Compound  Space group  System  Theory  Remark  Magnetic moment per atom [μB per atom]
LaFeSi2(001)  Cmcm  film thickness 6.0 Å  PBEsol  -  0.43
Sr2CoReO6  P21/c  (010) surface, 5.5 Å film  HSE06  not the ground state  0.20
Co2PtCu2(110)  Immm  film thickness 4.2 Å  HSE06  doubtful: the cells may be in different spin or electronic states, so their differences needn't come from the stated change  0.87
Nb5Cr4Fe  P4/mmm  -  optB88-vdW  -  0.05
Fe3Co2NiGe3  Amm2  -  HSE06  -  1.21
Mg2Eu(10-10)  P6_3/mmc  film thickness 5.4 Å  r2SCAN  -  2.65
Rb2MnHgCl6(100)  Fm-3m  film thickness 10.8 Å  r2SCAN  not the ground state  0.50
Ni2Cu(001)  I4_1/amd  film thickness 5.2 Å  PBEsol  doubtful  0.43
RuIr2Co(110)  P4/mmm  film thickness 5.7 Å  PBEsol  doubtful  0.32
Mg3MnO4  I4/mmm  -  PBEsol+SOC  not the ground state  0.62
CrIr5  Amm2  (110) surface, 5.7 Å film  PBEsol  doubtful  0.07
Zr2TiGa2(100)  P4/mbm  film thickness 3.5 Å  BEEF-vdW  -  0.64
Co5Pt6Cu  -  (010) film, about 11 Å thick ({110} on the underlying tetragonal axes), with Fe for the outermost Co  r2SCAN  -  1.26
RhCo  -  (110) film, about 9 Å thick ({100} on the underlying cubic axes)  r2SCAN  -  1.55
LaFe2AlO6(100)  Imm2  film thickness 5.6 Å  PBEsol  -  0.65
MgNi4Ag4  I4/mmm  -  BEEF-vdW  -  0.10
PuSb  Fm-3m  (001) surface, 12.3 Å film  BLYP  -  2.51
ScVO3  R3c  -  r²SCAN-L  -  0.40
Re3Fe3AlGa  Fmmm  -  optPBE-vdW  -  0.72
Fe2Co2Ni(11-20)  R3m  film thickness 6.2 Å  r2SCAN  -  2.08
Ti2Al  -  slab cut parallel to the (010) plane, roughly 9 Å in thickness, outermost Al sites occupied by Cd  r2SCAN  -  0.19
MnNi5(100)  Cmmm  film thickness 3.5 Å  HSE06  -  1.46
NaReF6  Fm-3m  -  r2SCAN  -  0.25
ScZrRuCo(110)  P4mm  film thickness 6.7 Å  HSE06  -  0.28
Ti3RhPt2  -  slab cut parallel to the (110) plane, ~8 Å slab cut parallel to {110} of the tetragonal parent structure, with Pd occupying the outermost Pt sites  HISS  doubtful  0.63
Co4Zn  I4/m  -  HISS  -  1.37
LiAg3Ru2O6  C2/m  -  HSE06  -  0.33
HfTiCu  -  (110) film, about 11 Å thick, with Au for the outermost Cu  vdW-DF-cx  -  0.21
Fe2Co(110)  I4/mmm  film thickness 4.0 Å  LDA+SOC  -  2.37
Co2Ni2Cu(10-10)  P-3m1  film thickness 4.3 Å  r2SCAN  -  1.05
BaGdO3  R-3c  (10-10) surface, 7.1 Å film  r2SCAN  -  1.20
Mn3Sn2  -  slab cut parallel to the (10-11) plane, roughly 9 Å in thickness, outermost Sn sites occupied by Pb  PBEsol  doubtful  0.14